Calculated properties

According to BEEF-vdW, Cl_S (site 4 of 7) in SnGa₄S₇ (space group Pc) (1 in 14) has a substitution energy of 1.05 eV. According to PBEsol, N_C in Sn₂Ge₃C (space group P3m1) (1 in 4) has a substitution energy of -0.99 eV. According to PBEsol, Co_Pt (4-fold site) in Ca₂TiPt₃Si₄ (space group C222) (1 in 9) has a substitution energy of 1.76 eV. According to BEEF-vdW, Zn_Si in VSi₂ (space group P3₂12) (1 in 18) has a substitution energy of 1.09 eV.